{"compound": "rutile GeO2", "system": "N–H complex (N_O–H_i), charge +1, spin 1/2, about Cs symmetry, nucleus: O with 3 Ge at 1.89 to 1.91 Å, 2.66 Å from the atom with the most spin, mean of 2 alike", "method": "DD-PBE0 on HSE06 geometries", "isotropic ¹⁷O hyperfine coupling a [MHz]": -6.65, "axial ¹⁷O hyperfine coupling b (A∥ = a + 2b) [MHz]": -3.78, "quadrupole coupling eQVzz/h of ¹⁷O [MHz]": 7.86, "net spin on the atom (in its Voronoi cell) [electrons]": 0.019}
{"compound": "α-cristobalite SiO2(101) with 4.9 single silanols per nm²", "system": "In atom (in C2H6InO3; bonded to 2 C, and to O of the surface) of the adsorbed product of the step O-InMe2* + O3 → O-InMe(CH2-OOOH)* (earlier: InMe3 binds at O-H and loses Me as CH4), coverage 0.61 per nm²", "method": "r2SCAN on r2SCAN+rVV10 geometries", "remark": "the product may have lower forms", "Bader charge of In (ground state) [e]": 1.43, "Bader charge of In (with the core hole, counting its charge) [e]": 1.82, "adsorbate's gain of Bader electrons with the core hole (which overstates the charge transfer)": 0.17}
{"compound": "InGaZnO4", "space_group": "P2/m, no. 10", "system": "Li dopant on a Zn site (LiZn), Ga and Zn ordered in rows, charge 0, spin 1/2, about C1 symmetry, nucleus: Li with 4 O at 1.95 to 2.03 Å, part of the defect, 2.03 Å from the atom with the most spin", "method": "PBEsol on HSE06 geometries", "isotropic ⁷Li hyperfine coupling a [MHz]": -1.88, "axial ⁷Li hyperfine coupling b (A∥ = a + 2b) [MHz]": 1.50, "quadrupole coupling eQVzz/h of ⁷Li [MHz]": -0.08, "net spin on the atom (in its Voronoi cell) [electrons]": -0.003}
{"compound": "bare Mo(110)", "system": "reaction [C4H9S]* + MoO2(acac)2 → acac* + [C4H9S]MoO2(acac) (MoO2(acac)2 = bis(acetylacetonato)dioxomolybdenum) at a full inhibitor layer of butanethiol (bound by BuSH → C4H9S* + ½ H2; 5.9 per nm²), less one molecule per cell,, 1.54 nm² cell, gas at 10 Pa", "method": "transition-state theory on optB88-vdW//r2SCAN+rVV10", "remark": "not checked against measurements; from a constrained structure, not a true saddle; the separated products may be too high; with estimated vibrations", "log10 of the net rate per site in s⁻¹, ignoring competing reactions (150 °C)": -25.0, "log10 of the net rate per site in s⁻¹, ignoring competing reactions (250 °C)": -21.2, "log10 of the net rate per site in s⁻¹, ignoring competing reactions (350 °C)": -18.6}
{"compound": "anyuiite (AuPb2)", "system": "relaxed using the r2SCAN functional", "method": "r²SCAN", "mean Fermi velocity [×10⁵ m/s]": 10.1}
{"compound": "beryllium and hafnium co-doped AlN, hexagonal BN-like polymorph with planarity enforced, 16.7% and 16.7% of cation sites respectively", "system": "cell and ions relaxed to zero stress, single Al32Be8Hf8N48 SQS cell", "method": "r²SCAN", "remark": "the same calculation in HSE06 missed its lab check", "computed band gap (counting any defect levels) [eV]": 1.17}
{"compound": "elementary step Al(CH3CH(CH2)CH3)Cl2* → CH3CH(CH2)CH3* + AlCl2* on RuAl(100) with Al termination", "method": "rev-vdW-DF2", "remark": "this method puts whole depositions too far uphill", "reaction energy (each species adsorbed separately) [eV]": 0.69}
{"compound": "wurtzite ZnO", "space_group": "P63mc", "system": "S on O's site, neutral, 1e20 defects/cm³", "method": "r2SCAN + T-matrix and Boltzmann transport", "remark": "this method missed its lab check; the longest shear waves are probably too slow", "mean phonon-defect scattering rate (0.5 THz) [ns⁻¹]": 0.011, "mean phonon-defect scattering rate (1 THz) [ns⁻¹]": 0.17}
{"compound": "Ge-H oxidation of GeH3-H by HO2⁻(aq)", "system": "microsolvated by 3 additional waters, 1 mol/L etchant, concerted oxidation", "method": "ωB97M-V/C-PCM//B3LYP-D4", "remark": "this method missed its lab check", "Gibbs energy of the reactant complex relative to the separated reactants (25 °C) [kJ/mol]": 26.9, "Gibbs energy of the product complex relative to the separated reactants (25 °C) [kJ/mol]": -342.7}
{"compound": "dissociation of adsorbed CH2N into HCN* and H* on Si-terminated t-MoSi2(112) (tetragonal)", "method": "RPBE//rev-vdW-DF2", "remark": "not checked against measurements; the surface itself rearranges", "reaction energy (each species adsorbed separately) [eV]": 0.11}
{"compound": "rutile (TiO2)", "system": "interstitial Mn (Mn_i)", "method": "r2SCAN with HSE06 band edges", "remark": "a lower state may be missing", "zero phonon line (hole capture at charge +3) [eV]": 2.32, "relaxation energy (hole capture at charge +3) [eV]": 1.21, "mean phonon energy (hole capture at charge +3) [meV]": 67, "lower bound on the Huang Rhys factor (hole capture at charge +3)": 18.2, "classical barrier to nonradiative capture (hole capture at charge +3) [eV]": 0.26, "emission width at 300 K (hole capture at charge +3) [eV]": 0.72}
{"compound": "wurtzite AlN", "space_group": "P63mc", "system": "O on N's site next to interstitial H, charge 0, Cs symmetry, atom: the defect's H, with 3 Al as neighbours", "method": "r²SCAN", "on-site force constant (stiffest axis, with all other atoms held) [eV/Å²]": 13.8, "on-site force constant (middle axis, with all other atoms held) [eV/Å²]": 8.35, "on-site force constant (softest axis, with all other atoms held) [eV/Å²]": 5.89, "harmonic zero-point energy with H less that with D [meV]": 84}
{"compound": "hydroxylated α-Al2O3(0001) with 15.3 bridging OH/nm²", "system": "reaction O-H* + SiH(NMe2)3 → O-SiH(NMe2)2* + HNMe2 (first ligand exchange), 1.37 nm² surface cell", "method": "r2SCAN+rVV10", "remark": "this method missed its lab check on barriers; a more strongly bound state lies off this path", "activation barrier (from the adsorbed state) [eV]": 1.40, "overall barrier (largest rise from any state to a later one, desorption included) [eV]": 1.40}
{"compound": "hydroxylated (-111) surface of monoclinic ZrO2, with 4.5 bridging OH groups per nm²", "system": "reaction [C4H10O3P]H* + MoO2Cl2 → [C4H10O3P]MoO2Cl* + HCl at a full inhibitor layer of butylphosphonic acid (bound by BuPO3H2 + OH* → PC4H10O3* + H2O; 4.5 per nm²), 1.33 nm² supercell", "method": "HSE06-D3(BJ)//r2SCAN+rVV10", "remark": "not checked against measurements; a chelated product may be lower; the reference layer relaxed to a lower form; the separated products may be too high", "reaction energy (from the separated reactants to the separated products) [eV]": 0.13}
{"compound": "silicon–sulfur neutral-atom pair in isolation", "system": "lowest state found, φ defined by V(r) = (Z_1Z_2e²/4πε_0r)φ(r)", "method": "scalar-relativistic r2SCAN", "remark": "not checked against measurements", "screening function (0.9 Å apart)": 0.0252, "screening function (1 Å apart)": 0.0188, "screening function (1.1 Å apart)": 0.0134, "screening function (1.2 Å apart)": 0.00868, "screening function (1.3 Å apart)": 0.00489, "screening function (1.4 Å apart)": 0.00199}
{"compound": "gaseous Ga(NH3)⁻", "system": "triplet, in loosely held pieces, anion of: amminegallium", "method": "ωB97M-V//ωB97X-D3(BJ)", "remark": "the singlet is spin-contaminated, so the true gap is probably about twice this", "electronic energy of the singlet relative to the triplet [eV]": 0.15}
{"compound": "amorphous Si3N4 film surface with NH2 and NH site densities of 4.3 and 4.3 nm⁻², respectively", "system": "Mo(CO)6 adsorbed on a full inhibitor layer of 1,2,4-triazole (bound by triazole + NH2* → C2H2N3* + NH3; 3.4 per nm²), 1.16 nm² supercell", "method": "HSE06-D3(BJ)//r2SCAN+rVV10", "remark": "not checked against measurements; one patch of a glass that a learned potential made; the slab has a lower form", "molecular adsorption energy (negative if bound) [eV]": -0.68}
{"compound": "RhCl(PF3)2 adsorbed on RhSi(011) (MnP type, b < a < c setting) with Si termination", "method": "rev-vdW-DF2", "zero-point energy change on adsorption [eV]": -0.01, "net Bader charge on the adsorbate [e]": -1.01, "work function change on adsorption (one adsorbate per 1.58 nm²) [eV]": 0.34, "highest harmonic wavenumber of the adsorbate [cm-1]": 840}
{"compound": "W(110) (clean surface)", "system": "C atom (in C6H13S; bonded to 2 H and 2 C; C-C 1.52 Å; one of 3 alike) of reacted HexSH (split into C6H13S (on W) and H (on W)), coverage 0.88 × 10¹⁴ cm⁻²", "method": "r2SCAN on r2SCAN+rVV10 geometries", "remark": "other products may be lower", "Bader charge of C (ground state) [e]": 0.04, "Bader charge of C (with the core hole, counting its charge) [e]": -1.07, "adsorbate's gain of Bader electrons with the core hole (which overstates the charge transfer)": 0.39, "range of the initial-state C 1s shifts over the like atoms (highest less lowest) [eV]": 0.15}
{"compound": "the gas-phase dissociation SiH3(dmp) → SiH3 + dmp", "system": "dmp: 3-dimethylaminopropyl", "method": "ωB97M-V//ωB97X-D3(BJ)", "remark": "not checked against measurements", "bond dissociation energy at 0 K [eV]": 3.72}
{"compound": "hydrogen interstitial close to the amorphous HfO2/amorphous In3GaZn2O8 interface", "system": "6.2 Å deep in the amorphous HfO2 measured from interface #2, number of bonds: 1 to O for charge +1 e, 3 to Hf for charge -1 e", "method": "HSE06", "remark": "one site in one model; the H stays a proton, with its electrons on the stack's own atoms; a charge may be bound only by the small cell; this method missed its lab check", "effective correlation energy U (charge 0) [eV]": -4.03}
{"compound": "RhO(OH) → RhO + OH (gas phase)", "method": "CCSD(T)//ωB97X-D3(BJ)", "remark": "not checked against measurements; some of this molecule's thresholds have a large triples correction", "bond dissociation energy at 0 K [eV]": 3.24}
{"compound": "gas-phase reaction SbMe2(NHtBu) → SbMe2 + NHtBu", "method": "PBE0-D3(BJ)", "Sb-N distance to the leaving ligand in the reactant [Å]": 2.041, "total Wiberg-Mayer bond order to the leaving ligand": 0.87, "relaxed force constant of the bond that breaks [N/m]": 242, "Bader charge on the leaving ligand in the reactant [e]": -0.53, "electronic dissociation energy to unrelaxed fragments [kJ/mol]": 257}
{"compound": "scandium–manganese neutral-atom pair in isolation", "system": "lowest-energy state found, zero impact parameter, as a function of c.m. collision energy", "method": "scalar-relativistic PBE0", "remark": "not checked against measurements", "distance of closest approach (at 1000 eV) [Å]": 0.4994, "distance of closest approach (at 3000 eV) [Å]": 0.3337}
{"compound": "Si–Si bond scission by HF2⁻ in water for the silicon model cluster SiHF2–SiH3", "system": "associative pathway, 3 additional explicit waters, etchant concentration 1 mol/L", "method": "DLPNO-CCSD(T)/CBS//B3LYP-D4 plus ωB97M-V/SMD solvation", "remark": "this method missed its lab check", "Gibbs energy of the third intermediate relative to the separated reactants (with the bond broken and a new group on the center, 25 °C) [kJ/mol]": 31.9, "Gibbs energy of the product complex relative to the separated reactants (25 °C) [kJ/mol]": -148.3}
{"compound": "gas-phase dissociative ionization e⁻ + SiCl2(NMe2) → SiCl2⁺ + NMe2 + 2 e⁻", "method": "PBE0-D3(BJ)//ωB97X-D3(BJ)", "remark": "not checked against measurements", "thermochemical threshold energy at 0 K [eV]": 11.78}
{"compound": "Ba-doped SrTiO3 perovskite (3 Ba replacing Sr per 4 f.u.)", "system": "lowest arrangement found, (001) film at +1% biaxial strain, space group Pmm2, pseudocubic axes a ≤ b, single domain at 0 K and fixed strain", "method": "PBEsol", "remark": "the same calculation in r2SCAN+rVV10 missed its lab check; for one orientation of the dopants; the cell is polar, so this may be a frozen ferroelectric's response; omits the quantum motion that keeps real SrTiO3 non-polar", "lowest principal static permittivity": 33.0, "middle principal static permittivity": 60.4, "highest principal static permittivity": 410}
{"compound": "TaI3 adsorbed on (10-11)-oriented ε-TaN terminated by nitrogen atoms", "method": "rev-vdW-DF2", "remark": "this method missed its lab check on binding energies; some starts fell apart, so it may be short-lived", "harmonic free energy of adsorption at 10 Pa (200 °C) [eV]": -5.22, "harmonic free energy of adsorption at 10 Pa (300 °C) [eV]": -4.91, "harmonic free energy of adsorption at 10 Pa (400 °C) [eV]": -4.61}
{"compound": "reaction Rh(EtCp)(CO)2(g) + 16 H2O(g) → Rh(s) + 9 CO2(g) + 41/2 H2(g)", "method": "r2SCAN+rVV10//rev-vdW-DF2", "remark": "this method missed its lab check, putting depositions too far uphill", "electronic reaction energy [eV]": 8.23, "reaction free energy with each gas at 1 bar (200 °C) [eV]": -1.53, "reaction free energy with each gas at 1 bar (300 °C) [eV]": -2.81, "reaction free energy with each gas at 1 bar (400 °C) [eV]": -4.15}
{"compound": "gaseous ReO(NH2)⁻", "system": "doublet, anion of: amidooxorhenium", "method": "ωB97X-D3(BJ)", "remark": "a ground state's spin is unsure", "zero-point energy [eV]": 0.706, "lowest harmonic wavenumber [cm-1]": 153, "highest harmonic wavenumber [cm-1]": 3682}
{"compound": "an SnS-type monolayer of SnS", "system": "at +4% strain along the zigzag axis with the other axis held, relaxed from a polar start", "method": "r²SCAN", "remark": "not checked against measurements", "valence band maximum relative to the vacuum above [eV]": -5.099, "conduction band minimum relative to the vacuum above [eV]": -3.030}
{"compound": "wurtzite AlN with Mg on 4.17% of the cation sites and Ti on 4.17% of the cation sites", "system": "stress-free, one quasi-random Al44Mg2Ti2N48 cell", "method": "HSE06", "remark": "not checked against measurements", "lattice constant a [Å]": 3.125, "lattice constant c [Å]": 4.976}